{"formula": "In₂Ga₂P₃As", "sg": "Pm", "case": "neutral point defect Ga_As (next to 3 Ga and 1 In), supercell size: 32 atoms, reference: pure elements", "xc": "DFT (r2SCAN)", "remark": "doubtful", "defect formation energy [eV]": 2.07}
{"formula": "Ce₂NiGa₁₀", "sg": "I4/mmm", "case": "neutral point defect V_Ga (site 2 of 4), supercell size: 26 atoms, reference: pure elements", "xc": "BEEF-vdW", "remark": "doubtful: it includes the strain energy of another functional's geometry", "defect formation energy [eV]": -0.62}
{"formula": "MoPd₄", "sg": "I4/m", "case": "neutral point defect V_Pd, Pd-rich environment, 30 atoms per supercell", "xc": "DFT (r2SCAN)", "defect formation energy [eV]": 1.77}
{"formula": "HgZnSeTe", "sg": "P3m1", "case": "neutral point defect V_Zn (next to 3 Se and 1 Te), supercell size: 32 atoms, reference: pure elements", "xc": "hybrid DFT (HSE06)", "remark": "doubtful: it includes the strain energy of another functional's geometry", "defect formation energy [eV]": 3.06}
{"formula": "AgAl₂Te₄", "sg": "P4̄2m", "case": "neutral point defect Teᵢ, supercell size: 28 atoms, reference: pure elements", "xc": "hybrid DFT (HSE06)", "remark": "doubtful: it includes the strain energy of another functional's geometry", "defect formation energy [eV]": 0.31}
{"formula": "PtNi₂CuAl₄", "sg": "Pmmm", "case": "neutral point defect Al_Cu, supercell size: 32 atoms, reference: pure elements", "xc": "DFT (PBEsol)", "defect formation energy [eV]": 0.84}
{"formula": "Ge4SeTe3", "sg": "Cm", "case": "neutral Se-on-Te antisite (site 1 of 2), 24-atom cell, from the pure elements", "xc": "DFT (PBEsol)", "defect formation energy [eV]": -0.17}
{"formula": "Pt₅Cu₇", "sg": "C2/m", "case": "neutral point defect Oᵢ, Pt-rich environment, 36 atoms per supercell", "xc": "MACE-MPA-0 (machine-learned potential)", "defect formation energy [eV]": 0.56}
{"formula": "Hf3PtCu2Zn3", "sg": "P31m", "case": "neutral Cu-on-Hf antisite, 27-atom cell, from the pure elements", "xc": "hybrid DFT (HSE06)", "remark": "doubtful: it includes the strain energy of another functional's geometry", "defect formation energy [eV]": 1.51}
{"formula": "Au₄In₃Sb₃", "sg": "P3m1", "case": "neutral point defect V_Au (site 4 of 4), supercell size: 30 atoms, reference: pure elements", "xc": "vdW-DF", "remark": "doubtful: it includes the strain energy of another functional's geometry", "defect formation energy [eV]": -0.65}
{"formula": "Ca4Mg", "sg": "I4/m", "case": "neutral Ca vacancy, 25-atom cell, Ca-rich", "xc": "r²SCAN+D3(BJ)-ATM", "defect formation energy [eV]": 1.19}
{"formula": "SrPd2Zn", "sg": "C2/m", "case": "neutral Sr vacancy (20-fold site), 36-atom cell, from the pure elements", "xc": "BEEF-vdW", "remark": "doubtful: it includes the strain energy of another functional's geometry", "defect formation energy [eV]": 1.51}